crystal, symmetry, theory, remark, total magnetic moment per atom [Bohr magnetons per atom]
CaTbTl2, P4/mmm, BEEF-vdW, 4f moments left out, 0.0
Mg₂Li₃NaGe₂Se₈, "P1, no. 1", HSEsol, -, 0.0
VTiCuO₆, "P2₁, no. 4", r²SCAN, -, 0.0
aluminium telluride, "Cmc2₁, no. 36", r²SCAN, -, 0.0
W₃TiKSi₈N₁₆, "P6̄m2, no. 187", r²SCAN, -, 0.0
CuTi2N3, R-3m, r²SCAN, -, 0.0
NaBaInS3, Cmcm, r2SCAN+rVV10, -, 0.0
Mg₄GeS₂, "Fd3̄m, no. 227", r²SCAN, -, 0.0
Mo₂Ti₃GeC₄, "P6₃/mmc, no. 194", GGA-PBEsol, -, 0.0
ordered Mg₂.₈₇₅Cd₀.₁₂₅N₂, "P1, no. 1", r2SCANh, -, 0.0
Zr₆In₂As₃S₆, "P6₃/m, no. 176", r²SCAN, -, 0.0
Al₂GaFeMn₂, "P4/mmm, no. 123", r²SCAN, the magnetic order is undecided, 0.0
Ga₂Ca₄As₂Te₃, "R3̄m, no. 166", r2SCAN+rVV10, -, 0.0
ZnLu₂Se₄, "Pnma, no. 62", r²SCAN, -, 0.0
Al₈In₁₀ZnSiP₂₀, "P1, no. 1", r2SCAN+rVV10, -, 0.0
Ga₄BeLiAs₅, "I4̄, no. 82", r²SCAN, -, 0.0
YCaO₂, "P4/mmm, no. 123", r²SCAN, -, 0.0
La₃Sb₅O₁₂, "I4̄3m, no. 217", HSE, -, 0.0
Ag7S4, P21, r²SCAN, -, 0.0
Nb₉NaC₆S₆, "P3̄1m, no. 162", r²SCAN, -, 0.0
AlGaLuGdO₆, "I4₁/a, no. 88", HSE, the magnetic order is undecided, 0.0
ThSc₇N₈, "Fm3̄m, no. 225", r²SCAN, -, 0.0
GeTa₂MoO₁₅As₂, "P2/c, no. 13", r2SCAN+D4, -, 0.0
ScMoN2, Pnma, revTPSS, -, 0.0
Sn₄AuNi₂, "R3̄m, no. 166", r²SCAN, -, 0.0
Nb₂Ba₂O₅N, "P4/mmm, no. 123", GGA-PBEsol, -, 0.0
AlAgCa₃As₂Se₂, "P2₁/c, no. 14", HSE, -, 0.0
Mn₂Ca₃O₅, "R3̄m, no. 166", HSE, -, 0.0
La3Bi5Sc7IrO24, P1, r²SCAN, -, 0.0
MgV2O6, Pbcn, r2SCAN+U, -, 0.0
Hg₂S₃O₄, "P2₁/m, no. 11", r2SCAN+rVV10, -, 0.0
Zn₂Mg₅O₇, "C2/m, no. 12", HSE, -, 0.0